Calculated properties

We ran VASP (PBEsol, Makov-Payne) on a 4-fold vacancy next to a single Y atom in polar HfO2 (Δμ(O) = −4.15 eV) and found that its first-electron trap depth is 1.68 eV and its structural relaxation energy associated with the first electron is 1.15 eV.